* Ag₃RuS₈ (P2₁/c, #14): optB86b-vdW density 5.15 g/cm³, energy above competing phases 22 meV/atom, states at Fermi level 0.36 per eV per atom